DFT results

r2SCAN-D4//ωB97X-D3(BJ) gives the gas-phase dissociative electron attachment e⁻ + ZrCp2Cl → ZrCp2⁻ + Cl (remark: not checked against measurements) a reaction threshold energy from thermochemistry at 0 K of 4.69 eV.

PBE0-D3(BJ)//ωB97X-D3(BJ) gives the gas-phase dissociative electron attachment e⁻ + BCl3(NMe3) → BCl3⁻ + NMe3 (remark: not checked against measurements) a reaction threshold energy from thermochemistry at 0 K of 0.71 eV.

r2SCAN-D4//ωB97X-D3(BJ) predicts that the gas-phase dissociative ionization e⁻ + Hf(NMe2)(OEt) → Hf(OEt) + NMe2⁺ + 2 e⁻ (remark: not checked against measurements; a ground state's spin is unsure; the ion is taken intact, though it has a lower isomer) has a reaction threshold energy from thermochemistry at 0 K of 12.21 eV.

r2SCAN-D4//ωB97X-D3(BJ) predicts that the gas-phase dissociative ionization e⁻ + Sn(OH)(Me-amd) → Sn(OH)⁺ + Me-amd + 2 e⁻ (Me-amd: N,N'-dimethylacetamidinato) (remark: not checked against measurements) has a reaction threshold energy from thermochemistry at 0 K of 10.15 eV.

r2SCAN-D4//ωB97X-D3(BJ) gives electron attachment to an isolated BF₂(OH) molecule with dissociation into neutral BF₂ and the OH⁻ anion (remark: not checked against measurements) a reaction threshold energy from thermochemistry at 0 K of 4.57 eV.

B2GP-PLYP-D3(BJ)//ωB97X-D3(BJ) predicts that ion-pair dissociation of gaseous GeS into Ge⁺ and S⁻ by electron impact (remark: not checked against measurements) has a reaction threshold energy from thermochemistry at 0 K of 11.32 eV.

B2GP-PLYP-D3(BJ)//ωB97X-D3(BJ) gives the gas-phase dissociative ionization e⁻ + SiMe3(NHMe) → SiMe3 + NHMe⁺ (rearranged) + 2 e⁻ (remark: not checked against measurements) a reaction threshold energy from thermochemistry at 0 K of 10.26 eV.

r2SCAN-D4//ωB97X-D3(BJ) predicts that the loss of Cl⁻ from AuCl(N₂) on gas-phase electron attachment to leave neutral Au(N₂) (remark: not checked against measurements; a ligand is only loosely held, with no true bond) has a reaction threshold energy from thermochemistry at 0 K of 0.92 eV.

PBE0-D3(BJ)//ωB97X-D3(BJ) predicts that dissociative electron attachment to gas-phase MnBr(CO)₄ producing MnBr(CO)₃⁻ and CO (remark: not checked against measurements; the double hybrid and the other functionals disagree) has a reaction threshold energy from thermochemistry at 0 K of -1.07 eV.

B2GP-PLYP-D3(BJ)//ωB97X-D3(BJ) gives dissociative ionization of gas-phase PtCl₂(CO)₂ by electron impact to give PtCl(CO)₂⁺ + Cl + 2e⁻ (remark: not checked against measurements) a reaction threshold energy from thermochemistry at 0 K of 11.79 eV.

ωB97M-V//ωB97X-D3(BJ) predicts that the gas-phase ion-pair formation e⁻ + Si(iPr)3 → Si(iPr)2⁻ + iPr⁺ + e⁻ (remark: not checked against measurements) has a reaction threshold energy from thermochemistry at 0 K of 8.89 eV.

PBE0-D3(BJ)//ωB97X-D3(BJ) gives the gas-phase dissociative electron attachment e⁻ + TiF4(NHMe2) → TiF3(NHMe2)⁻ + F (remark: not checked against measurements; a ground state's spin is unsure) a reaction threshold energy from thermochemistry at 0 K of 5.37 eV.